Relaxed structures from a DFT study of the P vacancy at the In core of the 30° Shockley partial in InP (F-43m)

They can include metastable forms and reference structures, such as a clean host or a free molecule. Learned potentials proposed many of the starting structures, and made any amorphous part.

The defect in the dipole's cell (In288P287, net moment 1 μB), relaxed in r2SCAN:
575
Lattice="22.3452 -20.4671 0.9988 21.172 20.4671 -0.9253 0 0 16.707" pbc="T T T"
P 13.003 9.794 -0.411
P 27.515 9.771 -0.251
In 29.911 10.635 -0.335
In 15.422 10.669 -0.3
P 15.437 13.24 -0.305
P 17.896 6.392 -0.23
P 25.148 6.371 -0.187
In 20.316 7.23 -0.19
In 27.555 7.214 -0.241
P 20.282 9.787 -0.214
In 22.697 10.629 -0.204
P 22.693 13.186 -0.172
In 25.101 14.032 -0.201
In 17.864 14.075 -0.204
P 22.821 2.968 -0.101
In 25.23 3.814 -0.121
P 17.924 16.638 -0.134
P 25.122 16.589 -0.123
In 20.353 17.487 -0.084
In 15.864 0.444 0.036
In 22.962 0.414 0.033
P 13.524 -0.478 0.14
In 28.005 -2.979 0.24
In 13.548 -3.034 0.293
P 30.524 -7.234 0.39
P 32.968 -3.752 0.371
In 11.175 -6.567 0.486
In 32.941 -6.325 0.481
P 11.225 -4.05 0.494
P 8.737 -7.289 0.621
In 6.34 -3.012 0.735
In 35.4 -2.9 0.813
P 6.381 -0.447 0.868
In 4.045 0.465 0.984
P 42.845 -0.416 1.052
In 40.411 0.435 1.065
P 4.402 2.999 1.242
P 35.583 -0.374 1.259
In 6.854 3.83 1.303
P 6.918 6.386 1.419
In 35.914 3.91 1.537
P 9.97 -0.637 1.632
P 35.962 6.46 1.573
In 9.356 7.203 1.615
P 11.893 2.922 1.717
P 33.52 3.118 1.717
In 31.157 7.268 1.71
P 31.134 9.819 1.735
In 11.79 10.671 1.66
In 14.305 3.828 1.844
P 14.244 6.385 1.761
P 28.772 6.372 1.837
In 16.667 7.242 1.842
P 16.644 9.803 1.799
In 26.314 10.621 1.844
In 28.849 3.808 1.901
P 21.529 6.378 1.906
In 23.943 7.22 1.902
P 23.904 9.778 1.882
In 19.065 10.647 1.866
P 19.074 13.209 1.886
P 26.302 13.179 1.873
In 21.492 14.053 1.918
P 31.255 -0.465 2.033
P 19.192 2.979 1.957
P 26.445 2.964 1.97
In 21.608 3.822 1.978
P 21.545 16.613 1.998
In 23.959 17.471 1.985
P 24.205 -0.438 2.117
In 12.243 0.41 2.143
In 19.363 0.429 2.14
In 26.615 0.41 2.082
In 21.915 -16.623 2.24
P 16.958 -0.423 2.187
P 19.505 -17.483 2.285
P 21.997 -14.064 2.332
In 24.414 -13.213 2.338
In 21.997 -6.387 2.339
P 21.934 -3.832 2.264
In 17.105 -2.977 2.299
In 24.35 -2.99 2.273
In 17.194 -13.18 2.402
P 24.441 -10.654 2.37
P 17.201 -10.627 2.429
In 19.609 -9.786 2.376
In 26.862 -9.811 2.415
P 26.853 -7.252 2.385
P 19.584 -7.23 2.358
In 14.751 -6.401 2.448
P 14.71 -3.844 2.408
P 29.232 -3.847 2.361
In 31.654 -2.963 2.397
In 33.501 0.643 2.354
In 29.275 -6.401 2.459
In 9.958 -3.103 2.477
P 31.723 -10.689 2.558
In 12.373 -9.816 2.573
P 12.355 -7.266 2.611
P 34.157 -7.223 2.594
In 7.532 -6.443 2.719
In 36.588 -6.391 2.798
P 7.555 -3.889 2.774
In 7.812 0.426 2.8
P 36.645 -3.832 2.876
In 39.087 -3 2.984
P 2.927 -0.434 3.078
In 0.525 0.435 3.112
P 39.348 -0.452 3.206
In 36.965 0.39 3.299
P 8.13 2.925 3.375
P 37.091 2.969 3.581
In 10.589 3.723 3.743
P 10.581 6.306 3.726
In 34.77 7.28 3.678
In 32.385 3.98 3.833
P 32.348 6.51 3.814
In 12.998 7.211 3.831
P 13.002 9.784 3.767
In 29.931 10.641 3.84
P 17.887 6.381 3.944
In 27.569 7.224 3.929
P 27.527 9.783 3.923
In 15.427 10.636 3.886
P 15.449 13.198 3.897
P 15.53 2.972 3.97
P 30.044 2.96 3.992
In 17.959 3.823 4.027
P 25.161 6.373 3.988
In 20.308 7.227 3.985
P 20.28 9.787 3.956
In 22.696 10.635 3.97
P 22.703 13.197 3.997
In 17.872 14.044 3.987
In 25.115 14.05 3.972
P 25.176 16.614 4.047
P 22.831 2.971 4.074
In 25.238 3.814 4.055
P 17.934 16.602 4.077
In 20.354 17.463 4.104
P 27.742 -0.458 4.227
P 20.606 -0.43 4.215
In 15.669 0.427 4.237
In 23.009 0.419 4.205
In 30.13 0.383 4.164
P 23.114 -17.478 4.324
In 25.537 -16.617 4.333
In 20.725 -2.983 4.348
In 18.306 -16.623 4.387
P 25.622 -14.06 4.43
In 20.793 -13.206 4.426
P 23.206 -7.242 4.435
In 18.379 -6.388 4.449
P 18.322 -3.834 4.38
P 25.566 -3.848 4.381
In 27.989 -3.001 4.424
P 13.226 -0.434 4.368
P 18.386 -14.06 4.473
In 28.047 -13.214 4.498
P 28.087 -10.652 4.515
P 20.811 -10.646 4.461
In 16 -9.792 4.529
In 23.225 -9.799 4.455
P 15.975 -7.24 4.52
In 25.627 -6.403 4.462
P 32.984 -3.738 4.545
In 13.474 -2.985 4.475
P 13.6 -10.645 4.631
In 30.515 -9.801 4.627
P 30.529 -7.23 4.566
In 11.111 -6.36 4.673
In 32.949 -6.321 4.655
P 11.055 -3.767 4.688
P 8.733 -7.268 4.798
In 6.422 -3.003 4.902
In 35.451 -2.978 4.982
P 6.711 -0.441 4.99
In 4.26 0.425 5.119
In 33.587 0.655 5.149
P 42.872 -0.444 5.271
In 40.489 0.433 5.334
P 35.839 -0.477 5.432
P 4.432 2.978 5.404
In 6.873 3.811 5.459
P 6.926 6.373 5.582
In 35.954 3.901 5.689
P 35.979 6.449 5.749
In 9.359 7.201 5.783
In 11.79 10.668 5.835
P 11.839 2.885 5.923
P 33.573 3.1 5.896
P 14.229 6.357 5.942
In 31.152 7.275 5.931
P 31.132 9.823 5.926
In 14.274 3.794 6.032
P 28.766 6.381 6.02
In 16.657 7.217 6.021
P 16.644 9.777 5.984
In 19.066 10.626 6.045
In 26.31 10.615 6.017
P 19.198 2.98 6.13
In 28.834 3.82 6.064
P 21.529 6.378 6.079
In 23.944 7.218 6.072
P 23.899 9.776 6.056
P 19.086 13.186 6.071
P 26.292 13.172 6.053
In 21.501 14.042 6.095
In 23.972 17.474 6.149
P 31.488 -0.384 6.238
P 26.436 2.963 6.155
In 21.613 3.822 6.152
P 21.561 16.602 6.176
P 16.981 -0.432 6.284
P 24.184 -0.441 6.326
In 19.38 0.429 6.276
In 26.585 0.411 6.322
In 21.914 -16.615 6.42
P 19.504 -17.477 6.467
P 21.996 -14.057 6.509
In 24.411 -13.201 6.516
P 24.443 -10.643 6.546
P 19.582 -7.232 6.543
In 21.994 -6.39 6.52
P 14.711 -3.853 6.535
P 21.929 -3.835 6.45
P 29.263 -3.821 6.533
In 17.104 -2.984 6.456
In 24.343 -2.994 6.455
In 17.208 -13.185 6.575
P 17.203 -10.631 6.613
In 19.611 -9.788 6.556
In 26.866 -9.799 6.595
P 26.864 -7.239 6.561
In 14.756 -6.409 6.607
In 29.289 -6.383 6.634
In 31.687 -2.914 6.577
In 12.101 0.401 6.562
P 31.724 -10.692 6.733
In 12.373 -9.823 6.712
P 12.358 -7.274 6.702
P 34.154 -7.225 6.772
In 7.522 -6.458 6.904
In 9.919 -3.102 6.915
In 36.592 -6.419 6.99
P 7.52 -3.908 6.993
P 36.651 -3.862 7.076
In 39.082 -3.002 7.175
P 2.989 -0.431 7.184
In 7.665 0.441 7.225
In 0.594 0.436 7.263
P 39.32 -0.447 7.433
In 36.941 0.465 7.506
P 8.082 2.96 7.576
P 9.923 -0.628 7.737
P 37.101 3.011 7.777
In 10.555 3.74 7.939
P 10.571 6.317 7.904
In 34.763 7.277 7.85
P 13.002 9.782 7.941
In 32.394 3.856 8.015
P 32.369 6.42 7.994
In 12.993 7.211 8.007
In 29.909 10.632 8.021
P 15.558 2.977 8.143
P 17.894 6.392 8.125
In 27.554 7.212 8.114
P 20.279 9.785 8.141
P 27.512 9.77 8.101
In 15.43 10.627 8.067
In 22.695 10.627 8.148
P 15.458 13.188 8.084
P 30.019 2.989 8.171
In 17.973 3.839 8.2
In 25.232 3.813 8.239
P 25.147 6.37 8.167
In 20.315 7.229 8.162
P 22.691 13.185 8.182
In 17.881 14.035 8.163
In 25.099 14.032 8.151
P 25.12 16.589 8.233
In 30.273 0.45 8.322
P 22.823 2.967 8.255
P 17.954 16.595 8.25
In 20.378 17.46 8.286
P 20.558 -0.426 8.403
P 27.86 -0.432 8.396
In 15.862 0.443 8.388
In 22.971 0.414 8.401
P 23.127 -17.476 8.495
In 25.552 -16.618 8.495
In 20.708 -2.98 8.527
P 13.522 -0.478 8.492
In 18.33 -16.616 8.578
P 25.626 -14.061 8.597
In 20.8 -13.203 8.607
P 20.817 -10.644 8.639
In 23.231 -9.796 8.634
P 23.215 -7.238 8.611
In 18.364 -6.386 8.628
In 25.634 -6.393 8.636
P 18.299 -3.828 8.56
P 25.58 -3.836 8.554
In 13.546 -3.034 8.646
In 28.001 -2.984 8.591
P 18.394 -14.057 8.653
In 28.055 -13.226 8.666
P 28.087 -10.661 8.689
In 15.984 -9.793 8.706
P 15.955 -7.235 8.701
P 30.524 -7.234 8.742
P 32.97 -3.744 8.728
P 13.575 -10.632 8.807
In 30.514 -9.807 8.803
In 11.171 -6.565 8.839
In 32.943 -6.325 8.833
P 11.222 -4.049 8.846
P 8.734 -7.29 8.975
In 6.338 -3.012 9.089
In 35.435 -2.986 9.158
P 6.38 -0.447 9.226
In 4.043 0.465 9.346
P 42.955 -0.447 9.448
P 35.608 -0.425 9.509
In 40.567 0.417 9.499
P 4.398 2.999 9.596
In 6.852 3.828 9.656
P 6.916 6.384 9.773
In 35.923 3.89 9.897
P 35.975 6.437 9.923
P 9.968 -0.636 9.981
In 9.355 7.2 9.968
In 11.789 10.663 10.01
P 11.891 2.921 10.069
P 33.553 3.052 10.119
P 14.243 6.383 10.115
In 31.156 7.266 10.079
P 31.133 9.817 10.093
In 14.303 3.826 10.197
P 28.768 6.379 10.198
In 16.667 7.234 10.204
P 16.646 9.793 10.173
P 23.901 9.779 10.235
In 19.068 10.637 10.229
In 26.31 10.623 10.196
P 26.301 13.18 10.226
P 19.189 2.979 10.31
P 26.444 2.963 10.333
In 21.604 3.823 10.33
In 28.842 3.818 10.278
P 21.526 6.378 10.259
In 23.939 7.221 10.254
P 19.081 13.196 10.263
In 21.497 14.043 10.282
In 23.965 17.466 10.349
P 21.553 16.602 10.375
P 16.953 -0.423 10.539
P 24.226 -0.434 10.486
P 31.404 -0.431 10.466
In 12.24 0.41 10.495
In 19.357 0.429 10.492
In 26.645 0.41 10.479
In 21.932 -16.622 10.602
P 21.937 -3.831 10.618
In 24.354 -2.988 10.629
P 19.523 -17.491 10.651
P 22.001 -14.064 10.687
In 24.417 -13.212 10.693
P 24.441 -10.653 10.724
In 19.611 -9.789 10.728
P 19.586 -7.233 10.711
P 26.853 -7.249 10.736
In 21.999 -6.387 10.693
P 29.229 -3.839 10.706
In 17.104 -2.977 10.652
In 17.205 -13.19 10.751
P 17.202 -10.636 10.781
In 26.862 -9.808 10.768
In 14.75 -6.401 10.8
In 29.276 -6.397 10.809
P 14.708 -3.844 10.761
In 9.957 -3.101 10.829
In 31.65 -2.966 10.77
P 31.721 -10.694 10.912
In 12.37 -9.815 10.921
P 34.151 -7.232 10.945
In 33.68 0.607 10.919
P 12.354 -7.265 10.962
In 7.529 -6.441 11.07
P 7.554 -3.888 11.127
In 36.581 -6.404 11.161
In 7.814 0.427 11.155
P 36.622 -3.844 11.258
In 39.067 -3.054 11.341
In 37.093 0.492 11.336
P 2.95 -0.44 11.455
In 0.557 0.435 11.522
P 39.368 -0.496 11.598
P 8.131 2.927 11.729
P 37.092 2.966 11.974
In 34.766 7.281 12.018
In 10.59 3.724 12.097
P 10.582 6.307 12.08
P 13.001 9.787 12.121
In 32.405 3.948 12.211
P 32.356 6.483 12.171
In 12.999 7.214 12.185
In 15.422 10.652 12.25
In 29.927 10.65 12.19
P 15.528 2.972 12.324
P 17.887 6.379 12.304
P 25.155 6.377 12.34
In 20.308 7.225 12.342
In 27.561 7.232 12.285
P 20.283 9.784 12.318
P 27.524 9.789 12.276
In 22.698 10.632 12.327
P 15.439 13.218 12.268
In 25.119 14.048 12.329
P 22.825 2.971 12.426
P 30.052 2.966 12.356
In 17.957 3.821 12.383
In 25.23 3.82 12.409
P 22.709 13.193 12.36
In 17.866 14.054 12.352
P 25.183 16.611 12.408
P 17.915 16.614 12.455
In 20.338 17.465 12.467
P 20.598 -0.432 12.566
P 27.844 -0.435 12.604
In 15.665 0.427 12.59
In 22.998 0.42 12.554
In 30.266 0.4 12.593
P 23.121 -17.476 12.691
In 25.543 -16.617 12.693
P 18.322 -3.835 12.733
P 25.579 -3.838 12.735
In 20.726 -2.984 12.701
P 13.223 -0.433 12.721
In 18.33 -16.63 12.757
P 18.385 -14.067 12.829
P 25.62 -14.061 12.786
In 20.795 -13.208 12.782
P 20.811 -10.647 12.815
In 23.227 -9.797 12.809
P 23.212 -7.238 12.789
In 18.379 -6.389 12.802
In 25.633 -6.395 12.816
In 13.474 -2.984 12.828
In 28.002 -2.987 12.781
In 28.046 -13.217 12.853
P 28.079 -10.657 12.869
In 16 -9.793 12.879
P 15.975 -7.241 12.871
P 30.511 -7.245 12.917
P 32.93 -3.783 12.886
P 13.599 -10.646 12.976
In 30.506 -9.812 12.981
In 11.111 -6.358 13.025
In 32.93 -6.347 13.006
P 11.055 -3.765 13.04
P 8.731 -7.261 13.15
In 35.326 -2.758 13.246
In 6.427 -3.003 13.258
P 6.724 -0.442 13.349
In 4.276 0.424 13.488
P 42.822 -0.438 13.641
In 34.215 0.419 13.784
In 40.428 0.444 13.764
P 4.439 2.978 13.763
In 6.879 3.813 13.815
P 6.93 6.376 13.936
In 35.908 3.945 14.111
P 35.976 6.48 14.093
In 9.362 7.205 14.137
P 33.589 2.982 14.224
In 11.793 10.679 14.189
P 11.841 2.887 14.278
P 14.23 6.362 14.297
In 31.148 7.287 14.269
P 16.643 9.788 14.341
P 31.13 9.832 14.271
In 14.275 3.797 14.387
In 28.827 3.829 14.417
P 21.529 6.377 14.434
P 28.762 6.388 14.369
In 16.656 7.225 14.378
In 23.942 7.219 14.428
P 23.902 9.775 14.412
In 19.066 10.634 14.402
In 26.311 10.617 14.373
P 19.084 13.194 14.43
P 26.296 13.172 14.409
P 19.196 2.978 14.484
P 26.431 2.966 14.501
In 21.61 3.822 14.505
In 21.499 14.048 14.451
P 21.557 16.607 14.532
In 23.97 17.475 14.503
P 16.976 -0.432 14.636
P 31.726 -0.358 14.604
In 19.374 0.428 14.626
In 26.577 0.411 14.647
P 24.179 -0.441 14.665
P 19.507 -17.469 14.843
In 21.919 -16.611 14.785
P 21.933 -3.833 14.803
In 17.104 -2.984 14.808
In 24.348 -2.992 14.809
P 21.996 -14.053 14.867
In 17.211 -13.175 14.93
In 24.411 -13.197 14.872
P 24.443 -10.64 14.901
In 19.613 -9.784 14.909
In 26.867 -9.795 14.949
P 19.584 -7.229 14.895
P 26.867 -7.234 14.915
In 21.997 -6.388 14.874
P 14.71 -3.853 14.887
P 29.268 -3.812 14.89
In 31.688 -2.9 14.929
In 12.104 0.404 14.918
P 17.204 -10.623 14.964
In 14.757 -6.408 14.958
In 29.294 -6.376 14.988
P 31.727 -10.688 15.086
In 12.372 -9.821 15.059
P 12.358 -7.272 15.052
P 34.15 -7.215 15.122
In 7.525 -6.456 15.259
In 36.556 -6.305 15.314
P 7.524 -3.908 15.348
In 9.923 -3.102 15.27
P 36.568 -3.723 15.369
In 39.014 -2.926 15.517
P 2.976 -0.428 15.537
In 0.575 0.433 15.621
In 7.675 0.444 15.582
P 39.012 -0.36 15.724
In 36.485 0.539 15.716
P 8.088 2.963 15.932
P 9.929 -0.628 16.095
P 37.087 3.037 16.15
In 34.757 7.293 16.205
In 10.56 3.745 16.294
In 32.402 3.866 16.301
P 10.575 6.323 16.258
P 32.364 6.431 16.32
In 12.996 7.221 16.362
P 15.559 2.978 16.497
P 30.027 2.98 16.498
In 30.268 0.428 16.571
In 17.973 3.84 16.554
P 27.845 -0.432 16.707
In 25.553 -16.617 16.85
P 20.551 -0.428 16.751
P 23.132 -17.479 16.852
In 18.306 -16.593 16.938
P 18.299 -3.827 16.912
P 25.583 -3.835 16.91
In 20.708 -2.98 16.878
P 25.627 -14.06 16.951
P 18.389 -14.036 17.01
In 20.798 -13.195 16.964
In 28.056 -13.225 17.018
P 28.087 -10.66 17.042
P 20.818 -10.637 16.993
In 23.232 -9.792 16.989
P 23.217 -7.235 16.965
In 18.364 -6.384 16.981
In 25.636 -6.392 16.991
In 15.984 -9.787 17.059
P 15.955 -7.231 17.053
P 13.573 -10.618 17.157
In 30.514 -9.806 17.154
